Computed values

We ran DFT-r2SCAN on cristobalite-like BO4P and found that its Fröhlich coupling α of the electrons is 1.43, its binding of the electrons' large polaron is 195.4 meV, its electronic permittivity behind the polarons is 2.53, its static permittivity behind the polarons is 4.8 and its mean energy of the longitudinal polar phonons is 134 meV.